Crystal	Case	Method	Remark	Deformation energy of the surface [eV]	Deformation energy of the adsorbate [eV]	Interaction energy of the deformed adsorbate and surface [eV]	Nonlocal dispersion term of the adsorption energy [eV]	Zero-point energy change on adsorption [eV]	Highest harmonic wavenumber of the adsorbate [cm-1]
HfBr$_4$/a-SiO$_2$ (4.1 F nm⁻²)	coverage 0.69 × 10¹⁴ cm⁻², molecular state	r2SCAN+rVV10	one small patch, and a learned potential made the glass; the surface is metastable, as it has a lower form	0.03	0.05	-0.66	-0.47	0.01	278